Calculated properties

Crystal & Case & Theory & Remark & Desorption energy of the gaseous product [eV] \\
\hline
(0001) face of β-Si$_3$N$_4$ bearing 6.0 NH$_2$ and 6.0 NH per 100 Å² & reaction N-H* + As(NMe2)3 → N-As(NMe2)2* + HNMe2 (first ligand exchange), simulation box cross-sectional area: 1.50 nm2 & RPBE//r2SCAN+rVV10 & not checked against measurements; includes a rearrangement after desorption & -1.74 \\
amorphous SiO2 with 4.1 F per nm² & etch step (*O)SiF3 + FNO(g) → *ONO + SiF4(g) (FNO breaking the last Si-O back bond; once the site has reacted with 2 HF), at the Si that starts bonded to F at 1.56, F at 1.57, F at 1.57 and O at 1.60 Å, whose 1.60 Å bond breaks, 1.45 nm² cell & HSE06-D3(BJ)//r2SCAN+rVV10 with a CCSD(T) cluster correction & not checked against measurements; a better way to the gas may need less; one patch of a glass that a learned potential made; one site of one small amorphous model; the surface is metastable, as it has a lower form & 0.16 \\